1. CoPdNi5 (R3m), (11-20) surface, 6.3 Å film: DFT-PBEsol DOS within ~0.2 eV of E$_{F}$ 1.560 states/eV per atom, near-E$_{F}$ spin polarization -76.16 %, largest atomic spin magnetic moment 1.935 Bohr magnetons
2. PtNiSi (P4/nmm): r²SCAN+rVV10 DOS within ~0.2 eV of E$_{F}$ 0.107 states/eV per atom
3. CaNiCN, (100)-oriented film, thickness ≈ 9 Å, indices referred to the ordered cell: DFT-PBEsol DOS within ~0.2 eV of E$_{F}$ 0.448 states/eV per atom
4. hexagonal Ba$_{2}$Zn$_{2}$SiSn (P$\bar{6}$m2): r²SCAN+SOC DOS within ~0.2 eV of E$_{F}$ 0.241 states/eV per atom
5. orthorhombic YNiGa (Pnma), (010) slab, d$_{slab}$ = 8.5 Å: DFT (r2SCAN) DOS within ~0.2 eV of E$_{F}$ 0.645 states/eV per atom
6. RuCo4Ni2 (I4mm), (100) surface, 3.8 Å film: PBEsol+SOC DOS within ~0.2 eV of E$_{F}$ 1.542 states/eV per atom, largest atomic spin magnetic moment 1.899 Bohr magnetons, maximum on-site orbital magnetic moment (absolute value) 0.108 Bohr magnetons
7. rhombohedral BaGdO$_{2}$ (R$\bar{3}$m): DFT (r2SCAN) DOS within ~0.2 eV of E$_{F}$ 0.314 states/eV per atom, avg. Fermi velocity v$_{F}$ 6.012 10⁵ m/s, near-E$_{F}$ spin polarization -10.15 %, largest atomic spin magnetic moment 6.760 Bohr magnetons
8. tetragonal YZn$_{2}$Ga$_{2}$ (P4/nmm), (100) slab, d$_{slab}$ = 4.1 Å: hybrid DFT (HSE06) (remark: doubtful) DOS within ~0.2 eV of E$_{F}$ 0.305 states/eV per atom
9. tetragonal Fe$_{5}$AlSi$_{4}$ (P4/mmm): DFT-PBEsol DOS within ~0.2 eV of E$_{F}$ 0.356 states/eV per atom, isotropic shear modulus μ (Hill approximation) 142.8 GPa, VRH Young's modulus 358.3 GPa, elastic stiffness constant C$_{11}$ 457.8 GPa, elastic stiffness constant C$_{12}$ 140.1 GPa, elastic stiffness constant C$_{13}$ 138.1 GPa
10. MoRuGe, (11$\bar{2}$0)-oriented film, approximately 8 Å thick, indexed in the ordered unit cell, with W on the outermost Ru sites: DFT (r2SCAN) DOS within ~0.2 eV of E$_{F}$ 0.587 states/eV per atom
11. tetragonal MgIr$_{4}$ (I4/m), (110) slab, d$_{slab}$ = 17.2 Å: DFT (r2SCAN) DOS within ~0.2 eV of E$_{F}$ 0.724 states/eV per atom
12. tetragonal IrCoGa$_{2}$ (P4/mmm), (110) slab, d$_{slab}$ = 4.2 Å: hybrid DFT (HSE06) DOS within ~0.2 eV of E$_{F}$ 0.349 states/eV per atom, near-E$_{F}$ spin polarization -16.84 %, largest atomic spin magnetic moment 1.781 Bohr magnetons
13. tetragonal VCr$_{7}$ (I4/mmm), (100) slab, d$_{slab}$ = 10.0 Å: r²SCAN+rVV10 DOS within ~0.2 eV of E$_{F}$ 0.792 states/eV per atom
14. tetragonal HfNiGe$_{2}$ (P4/nmm), (100) slab, d$_{slab}$ = 9.5 Å: hybrid DFT (HSE06) DOS within ~0.2 eV of E$_{F}$ 0.407 states/eV per atom
15. tetragonal Sr$_{2}$MgAg (P4/mmm), (110) slab, d$_{slab}$ = 11.1 Å: HSE03+SOC (remark: doubtful) DOS within ~0.2 eV of E$_{F}$ 0.700 states/eV per atom
16. orthorhombic CdHg$_{2}$Te$_{3}$ (F222), (110) slab, d$_{slab}$ = 7.5 Å: hybrid DFT (HSE06) DOS within ~0.2 eV of E$_{F}$ 0.134 states/eV per atom
17. tetragonal PtCu$_{3}$ (I4/mmm), (100) slab, d$_{slab}$ = 3.7 Å: r²SCAN+D3(BJ)+SOC (remark: doubtful) DOS within ~0.2 eV of E$_{F}$ 0.477 states/eV per atom
18. hexagonal Hf$_{4}$InC$_{2}$Sb (P$\bar{6}$m2), (11$\bar{2}$0) slab, d$_{slab}$ = 6.7 Å: DFT (LDA) DOS within ~0.2 eV of E$_{F}$ 0.574 states/eV per atom
19. tetragonal SrPtZn (P4/nmm), (100) slab, d$_{slab}$ = 6.5 Å: GAM DOS within ~0.2 eV of E$_{F}$ 0.287 states/eV per atom
20. orthorhombic TiMoAl$_{2}$ (Imm2), (010) slab, d$_{slab}$ = 12.6 Å: optB88-vdW DOS within ~0.2 eV of E$_{F}$ 0.693 states/eV per atom
21. monoclinic V$_{4}$Rh (C2/m), (001) slab, d$_{slab}$ = 15.7 Å: DFT-PBEsol DOS within ~0.2 eV of E$_{F}$ 1.060 states/eV per atom
22. hexagonal ThCd$_{2}$ (P6/mmm): hybrid DFT (HSE06) (remark: doubtful) DOS within ~0.2 eV of E$_{F}$ 0.720 states/eV per atom, avg. Fermi velocity v$_{F}$ 4.925 10⁵ m/s
23. tetragonal Na$_{2}$Fe$_{2}$OSe$_{2}$ (I4/mmm), (100) slab, d$_{slab}$ = 6.0 Å: HSE12s DOS within ~0.2 eV of E$_{F}$ 0.099 states/eV per atom, near-E$_{F}$ spin polarization 54.89 %, largest atomic spin magnetic moment 3.489 Bohr magnetons
24. hexagonal Li$_{2}$IrSi$_{3}$ (P6$_{3}$/mmc), (10$\bar{1}$0) slab, d$_{slab}$ = 12.9 Å: vdW-DF2 DOS within ~0.2 eV of E$_{F}$ 0.253 states/eV per atom